{"compound": "silicon carbodiimide nitride", "space_group": "Aea2", "system": "Al(C)", "method": "HSE", "remark": "not checked against measurements", "zero phonon line (electron capture at charge 0) [eV]": 3.64, "relaxation energy (electron capture at charge 0) [eV]": 1.05, "mean phonon energy (electron capture at charge 0) [meV]": 82, "classical barrier to nonradiative capture (electron capture at charge 0) [eV]": 1.61, "emission peak if radiative (electron capture at charge 0) [eV]": 2.60, "emission width at 300 K (electron capture at charge 0) [eV]": 0.72}